Computed values

Crystal; Symmetry; System; Theory; V/N [Å³ per atom]
Bi2Pb7; P-31m, #162; ε_biax = -0.8% in the (0001) plane; PBEsol; 29.9
HfCaSiO5; C2/c, #15; -; r2SCAN; 12.6
InRhZrMg; F-43m, #216; -; PBEsol; 17.6
VMoNb2S8; Pmm2, #25; -; r2SCAN+D3(BJ); 18.7
TiWAlC; P-6m2; +0.5% uniaxial strain along [1-100]; PET-MAD-S 1.6 (machine-learned potential); 13.4
YbMnIn5; P4/mmm; -; LAK; 25.9
Zn5Ag; Cmmm, #65; -; r2SCAN+rVV10; 14.4
AlCdSbTe; R3m, #160; -; HSE12; 31.8